Computed values

With BLYP, we obtain for IrCrCaGe2 [I-4m2, #119] an electronic density of states near the Fermi level (within about 0.2 eV) of 0.439 states/eV per atom, an electron spin polarization in an energy window around E_F of 11.44 % and a largest local spin magnetic moment μ_spin of 2.657 μ_B.
Calculations on In2BiTe [R-3m] with r2SCAN+D4 yield an electronic density of states near the Fermi level (within about 0.2 eV) of 0.343 states/eV per atom and an avg. Fermi velocity v_F of 10.12 10⁵ m/s.
Calculations on A15 SnTa3 (uniaxially strained by +2% along [111]) with OFR2 yield an electronic density of states near the Fermi level (within about 0.2 eV) of 1.093 states/eV per atom.
Calculations on Cu5Ag3 [Cm, #8] (with the lattice vectors of Ag3Al5) with DFT (PBEsol) yield an electronic density of states near the Fermi level (within about 0.2 eV) of 0.308 states/eV per atom.
Calculations on ordered Cd0.8Hg0.2O [I4/m, #87] with SCAN yield an electronic density of states near the Fermi level (within about 0.2 eV) of 0.141 states/eV per atom.
Calculations on Al4Cu3Co [Cmmm, #65] with vdW-DF2 yield an electronic density of states near the Fermi level (within about 0.2 eV) of 0.276 states/eV per atom.
With hybrid DFT (HSE06), we obtain for boron monoselenide (BSe) [P63/mmc, #194] an electronic density of states near the Fermi level (within about 0.2 eV) of 0.142 states/eV per atom.
Calculations on Ru2Si [P63/mmc] with LAK yield an electronic density of states near the Fermi level (within about 0.2 eV) of 1.246 states/eV per atom.
With DFT (r2SCAN), we obtain for Ga2CoHf6 [P-62m, #189] (P = 8 GPa) an electronic density of states near the Fermi level (within about 0.2 eV) of 0.971 states/eV per atom.
With hybrid DFT (HSE06), we obtain for SnNbSSe3 [Cm, #8] an electronic density of states near the Fermi level (within about 0.2 eV) of 0.259 states/eV per atom.
Calculations on Ni3Nb [Pmmn, #59] (uniaxially strained by -3% along [100]) with r2SCAN+rVV10 yield an electronic density of states near the Fermi level (within about 0.2 eV) of 0.610 states/eV per atom, a strain-induced change in total energy of 10.77 meV/atom and a σ (uniaxial, tension positive) of -9.583 GPa.
With DFT (r2SCAN), we obtain for AlCuAg [Imma, #74] (with the lattice vectors of PtCuAl) an electronic density of states near the Fermi level (within about 0.2 eV) of 0.202 states/eV per atom.